When SrGa4O7 (C2/c) (uniaxially strained by +1.6% along [001], zero transverse strain) is calculated with HSE06, the calculated E_gap is 4.32 eV.
We ran r2SCAN on HfZrCuZn (P4mm) and found that its in-plane ρ0 × λ (⊥ c) is 11.65 10⁻¹⁶ Ω m² and its ρλ along the c-axis is 14.03 10⁻¹⁶ Ω m².